At the LAK on r²SCAN+rVV10 geometries level, HfS2:Re (space group P-3m1) with Re substituting 2.08% of Hf, [Re_Hf] = 3.1×10²⁰ cm⁻³ (bulk layered host at its undoped r2SCAN+rVV10 lattice constants, regularly spaced neutral dopants, without spin-orbit effects) (remark: not checked against measurements) shows a net magnetic moment per dopant of 3 μ_B, a local magnetization on Re of 2.32 μ_B and a spin moment on the atoms adjacent to Re of 0.17 μ_B.

At the TASK on r²SCAN geometries level, MgZnO2 (Pmc21) with Ce on 6.25% of the Mg sites (1.3×10²¹ cm⁻³) (ordered alloy, periodic array of neutral dopants, at the undoped r2SCAN lattice, no spin-orbit coupling) (remark: not checked against measurements) shows a net magnetic moment per dopant of 1.03 μ_B, a local magnetization on Ce of 0.97 μ_B and a spin moment on the atoms adjacent to Ce of -0.05 μ_B.

At the LAK on r²SCAN geometries level, SiC (polytype 4H, P63mc) with 7.6×10²⁰ cm⁻³ of Tl impurities at 1.56% occupancy of the C sublattice (periodic neutral impurity centers of 3m symmetry, hexagonal site with a first shell of 4 Si, pristine r2SCAN lattice vectors, non-SOC calculation) (remark: not checked against measurements; another form is close in energy, and other methods may prefer it) shows a net magnetic moment per dopant of 1 μ_B, a local magnetization on Tl of 0.23 μ_B and a spin moment on the atoms adjacent to Tl of 0.17 μ_B.